Crystal  Symmetry  Case  Theory  Result
m-HfO$_{2}$  -  Ti incorporated on the Hf sublattice, neutral charge state  PBEsol  distance between Ti and its 7th closest O neighbour 2.28 Å; Ti–O stretching force constant for the 7th nearest O atom -3.0 eV/Å²
alpha-Ga$_{2}$O$_{3}$  #167  Ti incorporated on the Ga sublattice, charge state +1  PBEsol  interatomic separation r(Ti-O) for the 3 O atoms closest to Ti 1.88 Å; Ti–O stretching force constant for the 3 nearest O neighbors 9.5 eV/Å²; distance from Ti to each of its 4th through 6th closest O neighbors 2.08 Å; Ti–O stretching force constant for the 4th to 6th nearest O atoms 2.0 eV/Å²
ZnInGaO4  R3m  Ti on In's site, ordered model, charge +1  r2SCAN  interatomic separation r(Ti-O) for the 3 O atoms closest to Ti 1.96 Å; Ti–O stretching force constant for the 3 nearest O neighbors 4.8 eV/Å²; distance from Ti to each of its 4th through 6th closest O neighbors 2.07 Å; Ti–O stretching force constant for the 4th to 6th nearest O atoms 0.8 eV/Å²
MgO  Fm-3m  Ti on Mg's site, charge +2  HSE06  interatomic separation r(Ti-O) for the 6 O atoms closest to Ti 1.98 Å; Ti–O stretching force constant for the 6 nearest O neighbors 3.2 eV/Å²